crystal, symmetry, method, vt (polycrystal) [km/s], elastic Debye temperature θD [K]
Pd4Pt2Ge3, No. 38, DFT-PBEsol, 1.964, 268.0
Pt2Co3NiCu6, No. 8, MACE-MPA-0 (machine-learned potential), 2.330, 336.3
B5P2AsBiSb, No. 1, DFT-HSE06, 4.557, 610.5
Ta4TiVO12, No. 8, MACE-MPA-0 (machine-learned potential), 2.962, 433.9
Zn2Ge2Sb3P, C2, PET-OMat-S (machine-learned potential), 2.341, 258.2
Ba6Se3S2, No. 5, PET-OMAD-S (machine-learned potential), 2.107, 210.3